Calculated properties

Q: What does AM05 give for orthorhombic O1 Zn1 Zr3 [Cmcm]?
A: The density of states within about 0.4 eV of the Fermi level is 0.709 states/eV per atom.

Q: What does HSE06 give for the (110) surface of Pd2GeSi [P4mm] (9.6 Å film) (remark: doubtful: it includes the strain energy of another functional's geometry)?
A: The surface energy is 0.73 J/m².

Task: estimate the PBEsol result for Na substituting for K in K2P2O5F2 [C2/c] (1 in 8) (remark: doubtful: the cell isn't fully relaxed).
Answer: substitution energy 0.42 eV

Q: What does r2SCAN give for tetragonal Fe1 Hf2 Pt1 Sb2 [I-42d]?
A: The lowest optical phonon at the zone centre (negative if imaginary) is 89.02 cm⁻¹.

Task: estimate the PBEsol result for the (110) face of tetragonal Al2 Ir3 Mo1 [P4/mmm] (4.1 Å slab).
Answer: computed band gap 0.00 eV

Q: What does HSE06 give for a Ti atom occupying an Al lattice site (Ti_Al) in tetragonal Ag1 Al1 Mg2 Te4 [I-42m] (1/5 substitution) (remark: doubtful)?
A: The computed widest gap near the Fermi level is 2.260 eV.

Q: What does PBEsol give for tetragonal Er1 F1 S1 [P4/nmm] (remark: not the ground state)?
A: The density of states within about 0.2 eV of the Fermi level is 2.073 states/eV per atom, the spin polarisation near the Fermi level is -93.52 % and the largest spin moment on one atom is 2.734 μB.

Q: What does LDA give for cubic Ba3 Pt4 Sn4 [I-43m]?
A: The formation energy is -0.74 eV per atom.

Q: What does PET-OMat-S (machine-learned potential) give for tetragonal Mg2 Pd1 [I4/mcm]?
A: The shear modulus (Hill average) is 25.27 GPa, the Young's modulus (Hill average) is 66.21 GPa, the elastic constant C11 is 82.13 GPa, the elastic constant C12 is 61.81 GPa, the elastic constant C13 is 28.02 GPa and the elastic constant C33 is 123.6 GPa.

Task: estimate the HISS result for orthorhombic Ba1 Mg2 O3 [Immm].
Answer: computed smallest direct gap 5.771 eV

Task: estimate the HSE06 result for Sb substituting for Te in Zn3S2Te [P63mc] (1 in 6).
Answer: computed gap between filled and empty levels 0.000 eV

Task: estimate the rev-vdW-DF2 result for TaW7 [Pm-3].
Answer: density of states within about 0.4 eV of the Fermi level 0.555 states/eV per atom

Q: What does r2SCAN+rVV10 give for the (001) face of monoclinic Ru2 Si1 [C2/m] (21.7 Å slab)?
A: The work function is 4.69 eV.

Q: What does PBEsol give for a neutral N interstitial in Hf3Rh2NiGa2Al [Cm] (27-atom cell, from the pure elements)?
A: The formation energy is -1.00 eV.

Q: What does PBEsol give for rhombohedral Al2 As1 In4 P3 Sb2 [R3]?
A: The volume is 26.8 Å³ per atom.

Task: estimate the HSE06 result for trigonal Hg2 Se3 Zn1 [P3m1].
Answer: computed band gap 0.36 eV

Task: estimate the AM05 result for Ag substituting for Pd in A15 V3Pd [Pm-3n] (1 in 8) (remark: doubtful: it includes the strain energy of another functional's geometry).
Answer: substitution energy 1.62 eV

Task: estimate the r2SCAN result for Pb substituting for Nb in NbS [P-3m1] (1 in 18).
Answer: lattice constant a 3.348 Å, lattice constant c 6.694 Å, mean distance from the doped site to its 6 nearest neighbours 2.765 Å and change in volume per atom 4.077 %

Task: estimate the RPA@r2SCAN result for B2 MoW.
Answer: energy of mixing from Mo and W in the Im-3m structure -1.789 meV/atom

Task: estimate the r2SCAN result for the (100) face of tetragonal Mg2 S5 Zn3 [I-4m2] (7.7 Å slab).
Answer: surface energy 0.58 J/m²

Task: estimate the r2SCAN+rVV10 result for C substituting for As (next to 4 In) in In3GaPAs3 [P1] (1 in 12).
Answer: computed widest gap near the Fermi level 0.469 eV and computed gap between filled and empty levels 0.000 eV

Task: estimate the PBEsol result for a thin film exposing the (110) face of Ir1 Mn1 Ti4 (~8 Å thick).
Answer: computed band gap 0.00 eV

Task: estimate the optB88-vdW result for the (001) surface of LaPdSn [Pnma] (4.0 Å film).
Answer: density of states within about 0.2 eV of the Fermi level 0.892 states/eV per atom

Q: What does HISS give for tetragonal Ag2 Cl3 Na1 [I4/mmm]?
A: The computed band gap is 3.61 eV.